LaBiAl2O6 (P42/mcm), +0.5% uniaxial strain along [100] | PET-OMat-S+D3(BJ) (machine-learned potential) | volume per atom 10.9 Å3/atom
rhombohedral ZnGeO₃ (zinc metagermanate) (R3̄), with the lattice vectors of ZnSnO₃ | HSE06@PBE | calculated minimum direct energy gap 2.316 eV
triclinic Y₆NiI₁₀ (P1̄), -0.75% strain applied along the [001] axis | PBEsol | total energy per atom referenced to zero strain 0.273 meV atom⁻¹ | axial stress under uniaxial loading (tensile positive) -0.333 GPa
orthorhombic AlB₇N₈ (Imm2) | r2SCAN+rVV10 (remark: doubtful: it includes the strain energy of another functional's geometry) | formation energy from the elements -1.17 eV atom⁻¹
monoclinic digallium trisulfide | rev-vdW-DF2 | CBM effective mass 0.24 m0
CsRbH2 (R-3m) | HSE06@PBE | calculated VBM–CBM gap 3.45 eV
orthorhombic Ag₂NiAlF₇ (Imma) | PBE+U | volume per atom 13.1 Å3/atom
tetragonal ordered CaZr₀.₅Ti₀.₅O₃ (P4/mmm) | rSCAN (remark: doubtful: it includes the strain energy of another functional's geometry) | formation energy from the elements -3.42 eV atom⁻¹